Computed values

compound, system, functional, remark, piezoelectric stress coefficient e33 [C m⁻²], piezoelectric stress coefficient e31 [C m⁻²], piezoelectric stress coefficient e32 [C m⁻²], piezoelectric stress coefficient e15 [C m⁻²], piezoelectric stress coefficient e24 [C m⁻²]
polar Pca2₁ phase of Hf0.5Zr0.5O2 with 6.25 cat.% Sr and compensating vacancies on 3.12% of O sites, "Hf15Zr15Sr2O62 SQS (one configuration), (001) film, in-plane strain +2% biaxial, single domain, long axis labelled 1, polarization axis labelled 3 with its sense taken from the fluorite parent", GGA-PBEsol, not checked against measurements, -1.89, -2.44, -2.06, -0.65, 0.36
polar Pca2₁ phase of Hf0.75Zr0.25O2 with 3.12 cat.% Ca and compensating vacancies on 1.56% of O sites, "no applied stress, random alloy modelled by one Hf23Zr8CaO63 SQS, single-domain, axis convention: 1 the longest axis, 3 parallel to P on the fluorite-referenced branch", GGA-PBEsol, not checked against measurements, -1.27, -1.28, -1.46, -0.19, 0.65